First-principles data

According to PBEsol, Mo on the Ta site (Mo$_{Ta}$) in MgTiTa in P4/nmm (sublattice concentration 1/8) has a density of states N(E) averaged over approximately E$_F$ ± 0.4 eV of 0.975 states/eV per atom.
At the OFR2 level, a neutral O vacancy defect (Vac$_{O}$) (4-fold site) in SrTcO$_3$ in Imma (periodic cell with 30 atoms) shows a density of states N(E) averaged over approximately E$_F$ ± 0.4 eV of 0.553 states/eV per atom.